Calculated properties

crystal	space group	system	functional	remark	result
Ta2C	P-3m1	substitutional Sb impurity at the Ta site	DFT (r2SCAN)	-	net Bader charge of antimony -0.29 e; local magnetic moment on Sb 0 Bohr magnetons; relaxation volume 3.1 Å^3; shortest Sb-C interatomic distance 2.52 Å; shortest Sb-Ta interatomic distance 2.79 Å
NbC	Fm-3m	Sb migration by the vacancy mechanism, on C's site, paired with a vacancy of C	DFT (r2SCAN)	-	net Bader charge of the Sb atom in the transition state -0.22 e; transition-state antimony magnetic moment 0 Bohr magnetons; relaxation volume ΔV_rel at the transition state 24.8 Å^3; closest Sb-C contact in the saddle-point configuration 2.10 Å; closest Sb-Nb contact in the saddle-point configuration 2.53 Å
antimony in place of an ruthenium atom in amorphous Ru46W28N26	-	averaged over sites	DFT (r2SCAN)	a learned potential made the glass	QB(Sb) 0.33 e; volume of the Bader basin of Sb 17.4 Å^3; Sb magnetic moment 0 Bohr magnetons; d_min(Sb–X), X = any neighbouring atom 2.46 Å
Al3Ru2	I4/mmm	substitutional Sb impurity at the Ru site	DFT (r2SCAN)	-	net Bader charge of antimony -1.12 e; local magnetic moment on Sb 0 Bohr magnetons; relaxation volume 11.8 Å^3; shortest Sb-Al interatomic distance 2.75 Å; shortest Sb-Ru interatomic distance 2.80 Å
V2N	P-31m	Sb migration by the interstitial mechanism	DFT (r2SCAN)	-	net Bader charge of the Sb atom in the transition state -0.40 e; transition-state antimony magnetic moment 0 Bohr magnetons; relaxation volume ΔV_rel at the transition state 21.7 Å^3; closest Sb-V contact in the saddle-point configuration 2.30 Å; closest Sb-N contact in the saddle-point configuration 2.63 Å
TaN	P-6m2	substitutional Sb impurity at the N site	DFT (r2SCAN)	-	net Bader charge of antimony -0.72 e; local magnetic moment on Sb 0 Bohr magnetons; relaxation volume 21.4 Å^3; shortest Sb-Ta interatomic distance 2.44 Å; shortest Sb-N interatomic distance 2.97 Å
ZrC	Fm-3m	substitutional Sb impurity at the C site	DFT (r2SCAN)	-	net Bader charge of antimony -1.05 e; local magnetic moment on Sb 0 Bohr magnetons; relaxation volume 21.6 Å^3; shortest Sb-Zr interatomic distance 2.60 Å; shortest Sb-C interatomic distance 3.37 Å
Si(100)-(2×1):H with H–Si–Si–H dimers	-	Sb atom (in C4H12N2Sb; bonded to 2 N, and to Si of the surface) of the adsorbed product of the step Si-H* + Sb(NMe2)3 → Si-Sb(NMe2)2* + HNMe2, coverage = 0.85/nm2	r²SCAN on r²SCAN+rVV10 geometries	the product may have lower forms	Sb Bader charge (ground state) 1.10 e